{"compound": "AgTaO3 (silver tantalate)", "space_group": "R-3c", "method": "revTPSS", "electron effective mass [electron masses]": 0.45}